We ran r2SCAN on Ni5In4Sn in Cm and found that its Ni-site bond distance averaged over the first neighbor shell is 2.696 Å. When ordered NiAs₀.₅Sb₀.₅ in Cm is calculated with PBEsol, the Ni-site bond distance averaged over the first neighbor shell is 2.539 Å. We ran PBE on Ni2 O6 Ru1 Sc1 in R3 (remark: not the ground state; doubtful: the result may have an error that comes from the set-up or the analysis) and found that its Ni-site bond distance averaged over the first neighbor shell is 2.029 Å.